Calculated properties

* HfTi$_3$Si$_4$ (Pm), (001) biaxial strain, ε = +1%: DFT (PBEsol) volume 15 Å³/atom